First-principles data

Task: estimate the r²SCAN result for monoclinic Ba8P2Pd (C2/m, No. 12).
Answer: closest Ba–P contact distance 3.13 angstrom and closest Ba–Pd contact distance 3.20 angstrom

Q: What does r²SCAN give for the 197Au Mössbauer spectrum of Y3PtAu2In3 (P-62m)?
A: The Au quadrupole splitting is 2.78 mm/s, the V_zz at the Au nucleus is 26.2 ×10²¹ V/m² and the asymmetry parameter η of the Au EFG tensor is 0.00.